Simulation summary

Formula & Symmetry & Case & Method & Remark & Result \\
\hline
AlN(0001), with three F for every four top Al atoms & - & top Al atom (originally bonded to 3 N and 3 F) carrying 2 Cl (the surface has 2 F fewer), 1.33 nm² cell & r2SCAN+rVV10 & the polar slab has an unscreened field & Bader charge of the Al atom 2.49 e; total Bader charge of the ligands -1.66 e; outward displacement of the Al atom -0.19 Å; length of the Al atom's shortest bond to the surface 1.86 Å; number of the Al atom's remaining bonds to the surface 3 \\
A-lanthanum oxide & - & Sn(i) diffusion, path: the lowest for long-range travel within one plane, charge +4 & r2SCAN & a rival form or path lies close; not checked against measurements & migration volume (positive if pressure raises the barrier) 9.1 Å³; slope of the migration barrier with tensile biaxial strain in the (001) plane 0 meV/%; slope of the migration barrier with tensile strain under uniaxial stress along [100] (minimum over orientations) -29 meV/%; slope of the migration barrier with tensile strain under uniaxial stress along [100] (maximum over orientations) 18 meV/% \\
sinoite (disilicon dinitride oxide) & - & titanium interstitial (Ti(i)) & HSE06 & - & distance from the Ti atom to its nearest neighbour, O (charge -3) 1.93 Å \\
surface-bound IrF3 on IrSi (011) in the b < a < c axis setting, Si-terminated & - & - & r2SCAN+rVV10//rev-vdW-DF2 & the same calculation in rev-vdW-DF2 missed its lab check; some starts fell apart, so it may be short-lived & adsorption energy (negative if bound) -5.50 eV; formation energy (against Ir(s), HF(g) and H2(g)) -0.02 eV \\
Si dopant on the Zr site at the 180° (010) domain wall in orthorhombic Pca2_1 ZrO2 & - & with the tetragonal pattern reversed and the polar layers in register, which is locally Pbca, charge 0, defect at (0, 0, 0) of the non-polar parent's cell, one defect per 54 Å² of wall, wall moving with oxygen crossing the cation plane & HSE06 on r2SCAN+rVV10 geometries & not checked against measurements & barrier for the wall to step through the defect (easier direction) 0.533 eV; barrier for the wall to step through the defect (harder direction) 0.785 eV; highest overall climb for the wall to pass the defect (easier direction) 1.092 eV; highest overall climb for the wall to pass the defect (harder direction) 1.104 eV; barrier for the same area of wall without the defect 0.768 eV \\
cyclo[CCHCHCHCHCH] adsorbed on Mo(321) precovered with 7.2 C per nm² & - & 1.11 nm² cell & rev-vdW-DF2 & the surface itself rearranges; the layer rearranges into a higher form than its reference, and a lower one may exist & net Bader charge on the adsorbate -1.31 e; work function change on adsorption -0.54 eV; highest harmonic wavenumber of the adsorbate 3079 cm-1 \\
dissociative electron attachment to gas-phase GaF2I yielding GaF2⁻ + I & - & - & r2SCAN-D4//ωB97X-D3(BJ) & not checked against measurements & thermochemical threshold energy at 0 K 0.14 eV \\
InGaZnO4 with an amorphous structure & - & O atom (bonded to 1 In, 1 Ga and 1 Zn; to 1 In, 1 Ga and 2 Zn without the defect; 3.82 Å from the defect) at interstitial H (charge +1; as a hydroxyl; nearest metals Zn at 2.3 Å, Zn at 2.5 Å, In at 2.5 Å, In at 2.6 Å and In at 2.8 Å) & r2SCAN & not checked against measurements; a learned potential made the glass; without the cell's charged background, about 0.2 eV higher per unit of positive charge; with the core hole its sign may differ & initial-state O 1s binding-energy shift (relative to its element's mean in the defect-free film) -0.14 eV; initial-state O 1s binding-energy shift (relative to the same atom without the defect) -0.07 eV \\
CoAl(110), Al/Co-terminated: cyclo[C(CHCH3)CHCHCHCH]* → cyclo[C(CHCH2)CHCHCHCH]* + H* & - & - & RPBE//rev-vdW-DF2 & not checked against measurements & reaction energy (each species adsorbed separately) -0.26 eV \\
gas-phase dissociation WPhCl5⁺ → WCl5 + Ph⁺ & - & - & ωB97M-V//ωB97X-D3(BJ) & not checked against measurements; far from the other functionals & dissociation energy at 0 K 0.69 eV \\
CaZn5 & P6/mmm & - & r2SCAN & not checked against measurements & product ρλ of resistivity and mean free path (constant mean free path, along a) 12.5 ×10⁻¹⁶ Ω m²; product ρλ of resistivity and mean free path (constant mean free path, along c) 11.1 ×10⁻¹⁶ Ω m²; product ρλ of resistivity and mean free path (constant mean free path, averaged over directions) 12.0 ×10⁻¹⁶ Ω m² \\
pair of parallel-oriented MoSi2N4 septuple layers stacked AbBcBbA BcCaCcB from bottom to top & - & sites lettered from the bottom, anions in capitals, doped by two symmetric gates, carriers at 300 K, atoms held fixed & r2SCAN+rVV10 & not checked against measurements; rough if the carriers fill a light pocket & Fermi level minus the valence band maximum with 3×10¹³ holes per cm² -57 meV; Fermi level minus the valence band maximum with 1×10¹³ holes per cm² -6 meV; Fermi level minus the valence band maximum with 0.3×10¹³ holes per cm² 33 meV; Fermi level minus the conduction band minimum with 0.3×10¹³ electrons per cm² -26 meV; Fermi level minus the conduction band minimum with 1×10¹³ electrons per cm² 6 meV; Fermi level minus the conduction band minimum with 3×10¹³ electrons per cm² 44 meV \\